First-principles data

PBE predicts that rhombohedral Li2TaNbO6 [R3] has a formation energy from the elements of -2.7 eV atom⁻¹. LDA gives trigonal Ti2MoS2Se4 [P3m1] (remark: doubtful: it includes the strain energy of another functional's geometry) a formation energy from the elements of -1.0 eV atom⁻¹. PBEsol predicts that rhombohedral Be3MnAu3Hg [R3] has a formation energy from the elements of 0.0 eV atom⁻¹. rSCAN gives orthorhombic CaLaAuSi3 [Amm2] (remark: doubtful: it includes the strain energy of another functional's geometry) a formation energy from the elements of -0.7 eV atom⁻¹. PET-OMat-S+D3(BJ) (machine-learned potential) gives rhombohedral ScSbSe2Te [R3m] a formation energy from the elements of -0.9 eV atom⁻¹. MS2 predicts that trigonal Sn2Pb3Si3 [P3m1] (remark: doubtful: it includes the strain energy of another functional's geometry) has a formation energy from the elements of 0.3 eV atom⁻¹. PBE predicts that tetragonal Ni5Au3 [I4/mmm] has a formation energy from the elements of 0.1 eV atom⁻¹. PBE predicts that Tb3Fe2Pd2Pb4 [Immm] has a formation energy from the elements of -0.2 eV atom⁻¹. r2SCAN gives orthorhombic SrPbTiSnO6 [Pmmm] (remark: doubtful: it includes the strain energy of another functional's geometry) a formation energy from the elements of -2.5 eV atom⁻¹. SCAN predicts that orthorhombic AuBiV2O6 [Pmm2] (remark: doubtful: it includes the strain energy of another functional's geometry) has a formation energy from the elements of -1.7 eV atom⁻¹. WC gives Al2TaBiO8 [P2] (remark: doubtful: it includes the strain energy of another functional's geometry) a formation energy from the elements of -2.3 eV atom⁻¹. PET-OMAD-S (machine-learned potential) gives TiSb [F-43m] a formation energy from the elements of 0.3 eV atom⁻¹. In experiments on TiSb (P63/mmc), the formation enthalpy is -140.6 kJ/mol, or -0.7286 eV/atom (combustion calorimetry). PBE gives tetragonal LAO (LaAlO3) [I4/mcm] a formation energy from the elements of -3.3 eV atom⁻¹. Experimentally, LaAlO3 (perovskite, R-3c) has a formation enthalpy of -1801.6 kJ/mol, or -3.7345 eV/atom (298 K). MACE-MPA-0 (machine-learned potential) predicts that tetragonal Fe3Co2Ni7 [P-4m2] has a formation energy from the elements of -0.1 eV atom⁻¹. SevenNet-0 (machine-learned potential) predicts that orthorhombic Fe2CoNi [Pmm2] has a formation energy from the elements of -0.1 eV atom⁻¹. PBEsol predicts that O3-NaVS2 [R-3m] has a formation energy from the elements of -1.0 eV atom⁻¹. WC predicts that hexagonal YCrGe3 [P6_3/mmc] has a formation energy from the elements of -0.4 eV atom⁻¹. optB88-vdW predicts that orthorhombic Al2YN3 [Immm] has a formation energy from the elements of -1.4 eV atom⁻¹. BLYP predicts that rhombohedral LiAlC2O6 [R-3] has a formation energy from the elements of -2.0 eV atom⁻¹. r2SCAN predicts that HfZr2N3 [P2/m] has a formation energy from the elements of -1.9 eV atom⁻¹. PBE gives monoclinic Al3Ga3As4P2 [Cm] a formation energy from the elements of -0.5 eV atom⁻¹. r2SCAN gives triclinic SnC8Si [P1] (P1 site ordering, fraction of unlike pairs = 80%) (remark: doubtful: it includes the strain energy of another functional's geometry) a formation energy from the elements of 0.8 eV atom⁻¹. PBE gives rhombohedral Al4HfZrC5 [R3m] a formation energy from the elements of -0.5 eV atom⁻¹. LDA gives orthorhombic SnGeSe2 [Pmn2_1] a formation energy from the elements of -0.4 eV atom⁻¹. PET-OMat-S (machine-learned potential) predicts that rhombohedral InGaPBi [R3m] has a formation energy from the elements of -0.1 eV atom⁻¹. LAK predicts that tetragonal Pb3HfTi2O9 [P4mm] has a formation energy from the elements of -2.8 eV atom⁻¹. PET-OMat-S (machine-learned potential) gives CaCu5-type LaCu5 [P6/mmm] a formation energy from the elements of -0.2 eV atom⁻¹. In the lab, it shows a formation enthalpy of -75.7 kJ/mol (298 K). r2SCAN gives cubic indium monosulfide (InS) [Fm-3m] a formation energy from the elements of -0.5 eV atom⁻¹. Experiment gives InS (Pnnm) a formation enthalpy of -138.1 kJ/mol (298.15 K). r2SCAN+rVV10 gives hexagonal silicon carbide (SiC) [P6_3mc] (remark: doubtful: it includes the strain energy of another functional's geometry) a formation energy from the elements of -0.4 eV atom⁻¹. In experiments on SiC (3C, F-43m), the formation enthalpy is -62.7 kJ/mol (298 K). MS2 predicts that cubic Hf3P4 [I-43d] (remark: doubtful: it includes the strain energy of another functional's geometry) has a formation energy from the elements of -1.0 eV atom⁻¹. PBE+U gives Mg2MnNb2O8 [C2/c] a formation energy from the elements of -2.9 eV atom⁻¹. revPBE predicts that hexagonal ScV3As5 [P-62m] (remark: doubtful: it includes the strain energy of another functional's geometry) has a formation energy from the elements of 0.0 eV atom⁻¹.